Computed values

formula, case, functional, remark, highest phonon wavenumber at q = 0 (without LO–TO splitting) [cm^-1]
purple plague (gold dialuminide), "ε_[111] = -1%, uniaxial", PET-OMAD-S (machine-learned potential), without LO-TO splitting, 263